1. monoclinic MoSn4S10 in C2/m, no. 12, 2D sheet, 1 layer: r²SCAN+rVV10 mean distance to the nearest neighbour 2.517 Å, height between the outermost atoms 2.936 Å, lattice constant a 6.311 Å, lattice constant b 18.26 Å
2. Sc2SbSe in P-6m2, (11-20) surface, 5.9 Å film: HSE06 computed band gap 0.00 eV
3. Y3Zn2Ga in P-3m1, (10-10) surface, 8.6 Å film: vdW-DF (remark: doubtful: it includes the strain energy of another functional's geometry) surface energy 1.25 J/m2
4. Ta7NbC4 in Pm: PET-OMat-S (machine-learned potential) bulk modulus 243 GPa
5. orthorhombic MoRh2Ni in Amm2, no. 38: HSE12 computed band gap 0.00 eV
6. rhombohedral AgAl7 in R-3m, no. 166, (11-20) slab, 4.3 Å film: r²SCAN mean distance to the nearest neighbour 2.772 Å, distance between the film's outermost nuclei 2.930 Å, shortest distance between two atoms 2.736 Å
7. triclinic Sn2Si5C2Ge5 in P1, no. 1, Ge_Si^{0} defect (site 3 of 5), 28-atom cell, from the pure elements: SOGGA (remark: doubtful: it includes the strain energy of another functional's geometry) formation energy 0.26 eV
8. TaMo2S3Se3 in Cm, sheet, 1 layer: rVV10 formation energy -0.74 eV/atom
9. tetragonal IrSn4 in P4/nbm, no. 125: LDA (remark: doubtful: it includes the strain energy of another functional's geometry) formation energy -0.23 eV/atom
10. hexagonal yttrium fluoroselenide in P63/mmc, no. 194: HSE06 computed smallest direct gap 3.599 eV
11. tetragonal Hf2VC3 in I4/mmm, no. 139: rev-vdW-DF2 density of states within about 0.2 eV of the Fermi level 0.381 states/eV per atom
12. orthorhombic Pd5CuSn2 in Pbam, no. 55: LDA density of states within about 0.4 eV of the Fermi level 0.374 states/eV per atom